{"compound": "In₄GaAlSb₆", "space_group": "Cm, no. 8", "method": "PET-MAD-S 1.6 (machine-learned potential)", "polycrystalline shear modulus in the Voigt-Reuss-Hill approximation [GPa]": 23.25, "E_VRH [GPa]": 59.44, "Poisson's ratio (Voigt–Reuss–Hill average)": 0.278, "empirical-model Hv [GPa]": 3.510, "longitudinal sound velocity vl (polycrystalline) [km/s]": 3.744, "polycrystalline shear wave velocity [km/s]": 2.075}
{"compound": "BaSeBr", "space_group": "Immm, no. 71", "method": "PET-OMAD-S (machine-learned potential)", "polycrystalline shear modulus in the Voigt-Reuss-Hill approximation [GPa]": 8.02, "E_VRH [GPa]": 21.58, "Poisson's ratio (Voigt–Reuss–Hill average)": 0.346, "longitudinal sound velocity vl (polycrystalline) [km/s]": 2.707, "polycrystalline shear wave velocity [km/s]": 1.314, "θD^el [K]": 134.0}
{"compound": "BAl₂N₂As", "space_group": "P3m1, no. 156", "method": "PET-OMAD-S (machine-learned potential)", "polycrystalline shear modulus in the Voigt-Reuss-Hill approximation [GPa]": 99.34, "E_VRH [GPa]": 247.2, "c11 [GPa]": 321.0, "c12 [GPa]": 97.39, "c13 [GPa]": 71.33, "c33 [GPa]": 327.9}
{"compound": "Sr2CoPO6", "space_group": "Fm-3m", "method": "PET-OMat-S (machine-learned potential)", "polycrystalline shear modulus in the Voigt-Reuss-Hill approximation [GPa]": 73.47, "E_VRH [GPa]": 185.6, "Poisson's ratio (Voigt–Reuss–Hill average)": 0.263, "longitudinal sound velocity vl (polycrystalline) [km/s]": 6.527, "polycrystalline shear wave velocity [km/s]": 3.699, "θD^el [K]": 547.9}
{"compound": "Sn₂PbCdSe₄", "space_group": "Cmmm, no. 65", "method": "vdW-DF-cx", "polycrystalline shear modulus in the Voigt-Reuss-Hill approximation [GPa]": 25.71, "E_VRH [GPa]": 67.30, "Poisson's ratio (Voigt–Reuss–Hill average)": 0.309, "longitudinal sound velocity vl (polycrystalline) [km/s]": 3.693, "polycrystalline shear wave velocity [km/s]": 1.942, "θD^el [K]": 216.7}
{"compound": "Sr₃In₂Ge₄", "space_group": "C2/m, no. 12", "method": "PET-OMAD-S (machine-learned potential)", "polycrystalline shear modulus in the Voigt-Reuss-Hill approximation [GPa]": 23.60, "E_VRH [GPa]": 59.85, "Poisson's ratio (Voigt–Reuss–Hill average)": 0.268, "longitudinal sound velocity vl (polycrystalline) [km/s]": 3.662, "polycrystalline shear wave velocity [km/s]": 2.062, "θD^el [K]": 230.5}
{"compound": "IrCoPb₂", "space_group": "P4/mmm, no. 123", "method": "MACE-MPA-0 (machine-learned potential)", "polycrystalline shear modulus in the Voigt-Reuss-Hill approximation [GPa]": 6.94, "E_VRH [GPa]": 20.33, "c11 [GPa]": 115.8, "c12 [GPa]": 91.35, "c13 [GPa]": 87.96, "c33 [GPa]": 115.9}
{"compound": "Ti3Cu4SiGe", "space_group": "P-62m", "method": "PET-OMAD-S (machine-learned potential)", "polycrystalline shear modulus in the Voigt-Reuss-Hill approximation [GPa]": 71.14, "E_VRH [GPa]": 183.2, "largest normal-mode wavenumber at the simulation cell's Brillouin-zone center [1/cm]": 375.7, "energy relative to the P-6 ordering [meV per atom]": 0.598, "Poisson's ratio (Voigt–Reuss–Hill average)": 0.288, "longitudinal sound velocity vl (polycrystalline) [km/s]": 5.925}
{"compound": "famatinite-type In₃GaAs₄", "method": "PET-OMat-S+D3(BJ) (machine-learned potential)", "polycrystalline shear modulus in the Voigt-Reuss-Hill approximation [GPa]": 26.10, "E_VRH [GPa]": 67.64, "c11 [GPa]": 77.59, "c12 [GPa]": 44.11, "c13 [GPa]": 43.97, "c33 [GPa]": 77.24}
{"compound": "LiLuNiGe", "space_group": "F-43m, no. 216", "method": "MACE-MPA-0 (machine-learned potential)", "polycrystalline shear modulus in the Voigt-Reuss-Hill approximation [GPa]": 63.68, "E_VRH [GPa]": 158.9, "c11 [GPa]": 170.6, "c12 [GPa]": 72.29, "c44 [GPa]": 75.73, "Poisson's ratio (Voigt–Reuss–Hill average)": 0.248}
{"compound": "MnFe₃Te₄", "space_group": "P-42m, no. 111", "method": "SevenNet-0 (machine-learned potential)", "polycrystalline shear modulus in the Voigt-Reuss-Hill approximation [GPa]": 5.45, "E_VRH [GPa]": 14.38, "Poisson's ratio (Voigt–Reuss–Hill average)": 0.319, "longitudinal sound velocity vl (polycrystalline) [km/s]": 1.907, "polycrystalline shear wave velocity [km/s]": 0.983, "θD^el [K]": 109.3}
{"compound": "Zr₃AlTe", "space_group": "Cmcm, no. 63", "method": "PET-OMAD-S (machine-learned potential)", "polycrystalline shear modulus in the Voigt-Reuss-Hill approximation [GPa]": 32.66, "E_VRH [GPa]": 86.44, "Poisson's ratio (Voigt–Reuss–Hill average)": 0.323, "longitudinal sound velocity vl (polycrystalline) [km/s]": 4.563, "polycrystalline shear wave velocity [km/s]": 2.331, "θD^el [K]": 270.8}
{"compound": "CaAsO₃", "space_group": "R-3, no. 148", "method": "DFT-PBEsol", "polycrystalline shear modulus in the Voigt-Reuss-Hill approximation [GPa]": 47.01, "E_VRH [GPa]": 128.1, "c11 [GPa]": 268.0, "c12 [GPa]": 128.8, "c13 [GPa]": 93.96}
{"compound": "CaO", "method": "rigid-ion Morse (force field)", "polycrystalline shear modulus in the Voigt-Reuss-Hill approximation [GPa]": 65.91, "E_VRH [GPa]": 167.2, "c11 [GPa]": 269.2, "c12 [GPa]": 45.60, "c44 [GPa]": 45.59, "Poisson's ratio (Voigt–Reuss–Hill average)": 0.268, "observed": "shear modulus 81.12 GPa (rock salt, single crystal, 298 K, Hill average from single-crystal constants, ultrasonic pulse), Young's modulus 181 GPa (polycrystal, 273 K), C11 224 GPa (cubic), C12 59 GPa (NaCl type, single crystal, 298 K), C44 81 GPa (NaCl type, single crystal, 298 K), Poisson's ratio 0.22 (polycrystal, 273 K)"}
{"compound": "K₃ClBr₂", "space_group": "P-3m1, no. 164", "method": "DFT (r2SCAN)", "polycrystalline shear modulus in the Voigt-Reuss-Hill approximation [GPa]": 9.19, "E_VRH [GPa]": 23.34, "c11 [GPa]": 28.50, "c12 [GPa]": 9.09, "c13 [GPa]": 13.07}
{"compound": "Ba4N2HCl", "space_group": "R-3m", "method": "PET-OMAD-S (machine-learned potential)", "polycrystalline shear modulus in the Voigt-Reuss-Hill approximation [GPa]": 20.34, "E_VRH [GPa]": 50.97, "c11 [GPa]": 65.75, "c12 [GPa]": 22.19, "c13 [GPa]": 20.41, "c33 [GPa]": 53.60}
{"compound": "Hf₃Ti₃Ge₂Si", "space_group": "P-62m, no. 189", "method": "PET-OMat-S (machine-learned potential)", "polycrystalline shear modulus in the Voigt-Reuss-Hill approximation [GPa]": 75.91, "E_VRH [GPa]": 192.0, "c11 [GPa]": 229.8, "c12 [GPa]": 89.50, "c13 [GPa]": 96.26, "c33 [GPa]": 200.7}
{"compound": "SbAlB₂P₄", "space_group": "P3m1, no. 156", "method": "PET-MAD-S 1.6 (machine-learned potential)", "polycrystalline shear modulus in the Voigt-Reuss-Hill approximation [GPa]": 33.51, "E_VRH [GPa]": 86.04, "c11 [GPa]": 145.0, "c12 [GPa]": 53.88, "c13 [GPa]": 24.00, "c33 [GPa]": 114.5}
{"compound": "C₁₀H₁₀I₄N₂Pt", "space_group": "C2/m, no. 12", "method": "PET-MAD-S 1.6+D3(BJ) (machine-learned potential)", "polycrystalline shear modulus in the Voigt-Reuss-Hill approximation [GPa]": 6.36, "E_VRH [GPa]": 17.05, "Poisson's ratio (Voigt–Reuss–Hill average)": 0.340}
{"compound": "MgSc₂Te₄", "space_group": "R-3m, no. 166", "method": "PET-MAD-S 1.6+D3(BJ) (machine-learned potential)", "polycrystalline shear modulus in the Voigt-Reuss-Hill approximation [GPa]": 19.88, "E_VRH [GPa]": 49.43, "c11 [GPa]": 76.32, "c12 [GPa]": 17.71, "c13 [GPa]": 15.94, "c33 [GPa]": 45.67}
{"compound": "Ag₆Cu", "space_group": "R-3, no. 148", "method": "EAM (force field)", "polycrystalline shear modulus in the Voigt-Reuss-Hill approximation [GPa]": 33.76, "E_VRH [GPa]": 92.14, "c11 [GPa]": 171.5, "c12 [GPa]": 90.49, "c13 [GPa]": 78.45, "c33 [GPa]": 182.1}
{"compound": "PtSn₃S₆Se₂", "space_group": "C2, no. 5", "method": "SevenNet-l3i5 (machine-learned potential)", "polycrystalline shear modulus in the Voigt-Reuss-Hill approximation [GPa]": 17.71, "E_VRH [GPa]": 45.34, "Poisson's ratio (Voigt–Reuss–Hill average)": 0.281, "longitudinal sound velocity vl (polycrystalline) [km/s]": 3.353, "polycrystalline shear wave velocity [km/s]": 1.852, "θD^el [K]": 212.5}
{"compound": "Pd6Co", "space_group": "C2/m", "method": "EAM (force field)", "polycrystalline shear modulus in the Voigt-Reuss-Hill approximation [GPa]": 56.26, "E_VRH [GPa]": 154.5, "Poisson's ratio (Voigt–Reuss–Hill average)": 0.373, "longitudinal sound velocity vl (polycrystalline) [km/s]": 4.893, "polycrystalline shear wave velocity [km/s]": 2.204, "θD^el [K]": 305.0}
{"compound": "Nb2MoRu", "space_group": "P4/mmm", "method": "MACE-MPA-0 (machine-learned potential)", "polycrystalline shear modulus in the Voigt-Reuss-Hill approximation [GPa]": 93.85, "E_VRH [GPa]": 250.9, "c11 [GPa]": 436.2, "c12 [GPa]": 176.6, "c13 [GPa]": 155.1, "c33 [GPa]": 457.5}
{"compound": "Zr₃TiSb₄", "space_group": "P-6m2, no. 187", "system": "ordered, space group P-6m2, 50% unlike pairs", "method": "MACE-MPA-0 (machine-learned potential)", "polycrystalline shear modulus in the Voigt-Reuss-Hill approximation [GPa]": 50.58, "E_VRH [GPa]": 128.6, "largest normal-mode wavenumber at the simulation cell's Brillouin-zone center [1/cm]": 213.7, "energy relative to the P3m1 ordering [meV per atom]": -0.090, "Poisson's ratio (Voigt–Reuss–Hill average)": 0.271, "longitudinal sound velocity vl (polycrystalline) [km/s]": 4.780}
{"compound": "Pd₃Fe", "space_group": "P6₃/mmc, no. 194", "method": "PET-OMat-S (machine-learned potential)", "polycrystalline shear modulus in the Voigt-Reuss-Hill approximation [GPa]": 42.30, "E_VRH [GPa]": 115.8, "c11 [GPa]": 218.8, "c12 [GPa]": 119.5, "c13 [GPa]": 99.25, "c33 [GPa]": 245.2}
{"compound": "Co₂PdPtFe₈", "space_group": "C2/m, no. 12", "method": "MACE-MPA-0 (machine-learned potential)", "polycrystalline shear modulus in the Voigt-Reuss-Hill approximation [GPa]": 67.73, "E_VRH [GPa]": 182.2, "Poisson's ratio (Voigt–Reuss–Hill average)": 0.345, "longitudinal sound velocity vl (polycrystalline) [km/s]": 5.481, "polycrystalline shear wave velocity [km/s]": 2.668, "θD^el [K]": 383.5}
{"compound": "Ba₄Pd", "space_group": "Fdd2, no. 43", "method": "MACE-MPA-0 (machine-learned potential)", "polycrystalline shear modulus in the Voigt-Reuss-Hill approximation [GPa]": 6.41, "E_VRH [GPa]": 16.38, "Poisson's ratio (Voigt–Reuss–Hill average)": 0.277, "longitudinal sound velocity vl (polycrystalline) [km/s]": 2.284, "polycrystalline shear wave velocity [km/s]": 1.268, "θD^el [K]": 110.8}
{"compound": "RbCuC2", "space_group": "P42/mmc", "method": "DFT-PBEsol", "polycrystalline shear modulus in the Voigt-Reuss-Hill approximation [GPa]": 14.14, "E_VRH [GPa]": 36.75, "c11 [GPa]": 175.7, "c12 [GPa]": 3.50, "c13 [GPa]": 7.40}
{"compound": "SiGe", "space_group": "P63mc", "method": "GFN1-xTB (tight binding)", "polycrystalline shear modulus in the Voigt-Reuss-Hill approximation [GPa]": 38.76, "E_VRH [GPa]": 99.47, "c11 [GPa]": 133.3, "c12 [GPa]": 52.92, "c13 [GPa]": 42.10, "c33 [GPa]": 147.3}
{"compound": "NiSbSn", "space_group": "R-3m, no. 166", "method": "PET-OMat-S (machine-learned potential)", "polycrystalline shear modulus in the Voigt-Reuss-Hill approximation [GPa]": 16.82, "E_VRH [GPa]": 47.01, "c11 [GPa]": 97.65, "c12 [GPa]": 60.93, "c13 [GPa]": 70.81, "c33 [GPa]": 89.32}
{"compound": "LaY₂Co₄In₂", "space_group": "C2/m, no. 12", "method": "SevenNet-l3i5 (machine-learned potential)", "polycrystalline shear modulus in the Voigt-Reuss-Hill approximation [GPa]": 23.61, "E_VRH [GPa]": 64.43, "Poisson's ratio (Voigt–Reuss–Hill average)": 0.364, "longitudinal sound velocity vl (polycrystalline) [km/s]": 3.950, "polycrystalline shear wave velocity [km/s]": 1.824, "θD^el [K]": 224.1}